Calculated properties

When Rb4CaCl6 (R-3c) is calculated with a search for hops corrected in HSE06 (with a learned potential, which alone relaxed some or all structures), the HSE06 migration energy for vacancy-mediated Cl diffusion along the most favorable pathway is 0.368 eV. We ran a search for hops corrected in HSE06 (with a learned potential, which alone relaxed some or all structures) on Cl6MgRb4 (R-3c) and found that its HSE06 migration energy for vacancy-mediated Cl diffusion along the most favorable pathway is 0.339 eV. When Cl6K4Sn (R-3c) is calculated with a search for hops corrected in HSE06 (with a learned potential, which alone relaxed some or all structures), the HSE06 migration energy for vacancy-mediated Cl diffusion along the most favorable pathway is 0.128 eV.